Si4Ge3C [P-43m], -1% uniaxial strain along [111] | GFN1-xTB (tight binding) | density of states at the Fermi level 0.104 states/eV per atom | strain energy 0.912 meV/atom | uniaxial stress (tension positive) -1.471 GPa